First-principles data

## SiO2 on Si(001) under 1.5% biaxial tension, Si atom (bonded to 4 Si at 2.36 to 2.43 Å; 0.5 Å into the Si from the interface) in a stack
HSE06 results
remark: one small model of the interface
ground-state IAO charge of Si: -0.18 e